monoclinic Ge₂Ni₃Ru₅Si₂ (#6); DFT (LDA) (remark: doubtful: it includes the strain energy of another functional's geometry); ΔE_mix vs. Pmn21 Ni₄GeSi and Pmn21 Ru₄GeSi 38.43 meV atom⁻¹